LiSrBi (Pnma), Na substituting for Sr, 1 in 8 / BEEF-vdW / calculated widest gap in the density of states around EF 0.663 eV / calculated E_LUMO − E_HOMO 0.000 eV
Cd₆SSe₂Te₃ (#8) / M08-HX / calculated widest gap in the density of states around EF 3.574 eV / calculated E_LUMO − E_HOMO 3.574 eV
Ruddlesden-Popper Ba₂SnO₄, sodium incorporated on the tin sublattice (Na_Sn), 1 in 5 / DD-PBE0 / calculated widest gap in the density of states around EF 2.966 eV / calculated E_LUMO − E_HOMO 0.000 eV / net spin magnetization integrated over the cell 3 Bohr magnetons
InAsS₃ (#62), silicon incorporated on the arsenic sublattice (Si_As), 1 in 8 / r²SCAN+D4 / calculated widest gap in the density of states around EF 0.809 eV / calculated E_LUMO − E_HOMO 0.000 eV
GeSi₁₁ (#146) / DD-RSH-CAM / calculated widest gap in the density of states around EF 0.883 eV / calculated E_LUMO − E_HOMO 0.883 eV
Sr₂Zn₃O₅ (#71) / HSE06 / calculated widest gap in the density of states around EF 2.009 eV / calculated E_LUMO − E_HOMO 2.009 eV
In₅AlP₂As₄ (#1), tin incorporated on the indium sublattice (Sn_In) (site 1 of 5), 1 in 15 / HSE06 (remark: doubtful: the k-mesh, or the interpolation on it, may be too coarse) / calculated widest gap in the density of states around EF 0.750 eV
2H-ScCuO₂, cerium incorporated on the scandium sublattice (Ce_Sc), 1 in 8 / HISS (remark: doubtful) / calculated widest gap in the density of states around EF 3.295 eV; vs experimental value: undoped ScCuO2 (phase not stated): optical gap = 3.3 eV
Si₂GeSn (#24) / HSE03 / calculated widest gap in the density of states around EF 0.673 eV / calculated E_LUMO − E_HOMO 0.673 eV
KReO₄ (#15), strontium incorporated on the potassium sublattice (Sr_K), 1 in 4 / r²SCAN0 / calculated widest gap in the density of states around EF 4.180 eV / calculated E_LUMO − E_HOMO 0.000 eV / net spin magnetization integrated over the cell 1 Bohr magnetons / highest spin moment of any atom 0.430 Bohr magnetons
Mg₃BN₃ (#123), germanium incorporated on the boron sublattice (Ge_B), 1 in 8 / HSE06 / calculated widest gap in the density of states around EF 1.639 eV / calculated E_LUMO − E_HOMO 0.000 eV
HgAl₂S₄ (#82), neutral aluminum vacancy (V_Al) (site 1 of 2), 35-atom cell / HSE06 / calculated widest gap in the density of states around EF 1.530 eV / calculated E_LUMO − E_HOMO 0.275 eV / net spin magnetization integrated over the cell 1 Bohr magnetons / highest spin moment of any atom 0.518 Bohr magnetons
AlVO₄ (#216) / HSE06 / calculated widest gap in the density of states around EF 5.072 eV / calculated E_LUMO − E_HOMO 5.072 eV
Ba5Cr5O14 (P-3m1) / r2SCAN (remark: not the ground state) / calculated widest gap in the density of states around EF 0.744 eV / calculated E_LUMO − E_HOMO 0.074 eV
Cu₂CoSiO₅ (#12), neutral silicon-on-cobalt antisite (Si_Co), 36-atom cell / HSE06 / calculated widest gap in the density of states around EF 0.409 eV / calculated E_LUMO − E_HOMO 0.096 eV / net spin magnetization integrated over the cell 15 Bohr magnetons / highest spin moment of any atom 2.699 Bohr magnetons
Mg₃HgTe₄ (#215), selenium incorporated on the tellurium sublattice (Se_Te), 1 in 16 / LDA / calculated widest gap in the density of states around EF 1.149 eV / calculated E_LUMO − E_HOMO 1.149 eV
CdSb₆S₈I₄ (#2) / DD-RSH-CAM (remark: doubtful: this method may have relaxed the cell to another structure than the given one) / calculated widest gap in the density of states around EF 2.021 eV / calculated E_LUMO − E_HOMO 2.021 eV
NaTlCdTe₂ (#12), indium incorporated on the cadmium sublattice (In_Cd), 1 in 6 / AK13 / calculated widest gap in the density of states around EF 0.877 eV / calculated E_LUMO − E_HOMO 0.000 eV
Mg₂Cd₄S₅Se (#8), manganese incorporated on the cadmium sublattice (Mn_Cd) (site 2 of 4), 1 in 12 / RS-DDH / calculated widest gap in the density of states around EF 3.071 eV / calculated E_LUMO − E_HOMO 3.071 eV / net spin magnetization integrated over the cell 5 Bohr magnetons / highest spin moment of any atom 4.466 Bohr magnetons
Al₆As₅Sb (#25) / PBEsol / calculated widest gap in the density of states around EF 0.753 eV / calculated E_LUMO − E_HOMO 0.753 eV
litharge (PbO), indium incorporated on the lead sublattice (In_Pb), 1 in 16 / LDA (remark: doubtful) / calculated widest gap in the density of states around EF 0.670 eV; vs experimental value: undoped PbO (α, P4/nmm): band gap = 1.96 eV (direct)
InCuFe₂Se₄ (#121), neutral interstitial indium (Inᵢ), 32-atom cell / HSE06 / calculated widest gap in the density of states around EF 0.249 eV / calculated E_LUMO − E_HOMO 0.249 eV / net spin magnetization integrated over the cell 1 Bohr magnetons / highest spin moment of any atom 3.509 Bohr magnetons
Ga₇BAs₄Sb₄ (#38), iron incorporated on the gallium sublattice (Fe_Ga) (site 3 of 5), 1 in 14 / HSE06 (remark: doubtful: the moment doesn't fit the electron count, so bands are partly filled on this k-mesh) / calculated widest gap in the density of states around EF 0.573 eV / calculated E_LUMO − E_HOMO 0.000 eV / net spin magnetization integrated over the cell 3.251 Bohr magnetons / highest spin moment of any atom 3.355 Bohr magnetons
Bi5SbS3Te6, Se substituting for Te (site 2 of 6) in a sheet, 1 in 12 / WC / calculated widest gap in the density of states around EF 0.669 eV / calculated E_LUMO − E_HOMO 0.669 eV